First-principles data

1. a free-standing (110) film of 6 cation layers cut from tetragonal (P42/nmc) ZrO2, indexed on a 3.6 × 3.6 × 5.2 Å cell, with 2 × (O replaced by 2 F) on each face per 26 Å² cell: one-shot HSE06 on r2SCAN+rVV10 orbitals and geometries (remark: not checked against measurements; it may have no barrier to the lower form; only metastable; the k-mesh can miss a band edge) electron affinity from the bulk band edge for the surface with the higher vacuum level 3.23 eV, Eea relative to the bulk conduction-band edge (face with the lower vacuum energy) 3.11 eV
2. a free-standing (110) film of 8 cation layers cut from monoclinic (P21/c) Hf0.5Zr0.5O2, Hf and Zr in alternate planes, with 1 H2O taken up on each face per 38 Å² cell: one-shot HSE06 on r2SCAN+rVV10 orbitals and geometries (remark: not checked against measurements; sensitive to the arrangement of H; the k-mesh can miss a band edge) electron affinity from the bulk band edge for the surface with the higher vacuum level 2.17 eV, Eea relative to the bulk conduction-band edge (face with the lower vacuum energy) 2.07 eV
3. a free-standing (001) film of 6 cation layers cut from polar orthorhombic (Pca21) HfO2, polar axis c, with 1 × (Cl⁻ added on the positive face and H⁺ added on the negative face) per 26 Å² cell: r2SCAN+rVV10 (remark: not checked against measurements; sensitive to the arrangement of H; the k-mesh can miss a band edge) electron affinity E_vac − EC (bulk EC, surface with positive bound polarization charge) 2.27 eV, electron affinity E_vac − EC (bulk EC, surface with negative bound polarization charge) 1.88 eV
4. free-standing TiO2 in the rutile structure (P42/mnm, (110) slab, thickness = 4 cation layers), 2×1 cell, with 4 HF taken up on each face per 38 Å² cell: r2SCAN+rVV10 (remark: not checked against measurements; some molecules are loosely bound and turn easily; sensitive to the arrangement of H; the k-mesh can miss a band edge) electron affinity E_vac − EC (bulk EC, avg. of both faces) 6.04 eV
5. a free-standing (111) film of 4 cation layers cut from cubic (fluorite, Fm-3m) CeO2, bare: one-shot HSE06 on r2SCAN+rVV10 orbitals and geometries (remark: not checked against measurements; one-shot gaps come out too wide in this compound; the k-mesh can miss a band edge) electron affinity χ (two-surface average) 2.73 eV, theoretical E_gap (counting any surface states) 4.42 eV
6. free-standing α-Ga2O3 in the corundum structure (R-3c, (11-20) slab, thickness = 4 cation layers), indexed on a 5.0 × 5.0 × 13.4 Å cell, bare: one-shot HSE06 on r2SCAN+rVV10 orbitals and geometries (remark: not checked against measurements; it may have no barrier to the lower form; only metastable; the k-mesh can miss a band edge) electron affinity from the bulk band edge for the surface with the higher vacuum level 4.85 eV, Eea relative to the bulk conduction-band edge (face with the lower vacuum energy) 4.57 eV